Simulation summary

r2SCAN+rVV10 predicts that Fr4As2O5 (space group Cm) has a n(As 4s) per atom summed over filled states of 1.2, an occupied As 4s band center relative to the valence band maximum of -7.28 eV, a n(As 4p) per atom summed over filled states of 1.9, an occupied As 4p band center relative to the valence band maximum of -3.66 eV, a n(O 2p) per atom summed over filled states of 5.1 and an occupied O 2p band center relative to the valence band maximum of -2.48 eV.
r²SCAN predicts that Ta2MoSi2 (space group P4/mbm) has an E_form of -0.52 eV/atom.
r²SCAN gives La3Ge2Si4 (space group C2/m) a L* of 81, a colour parameter a* of 0.00, a CIE b* of 6 and a CIE 1976 a,b chroma of 6.
r2SCAN+rVV10 gives C15H14N2O6 (space group P-1) a minimum H–O interatomic distance of 0.97 Å, a minimum C–H interatomic distance of 1.08 Å, a minimum C–O interatomic distance of 1.23 Å, a minimum O–N interatomic distance of 1.23 Å, a minimum C–N interatomic distance of 1.37 Å and a closest C–C contact distance of 1.38 Å.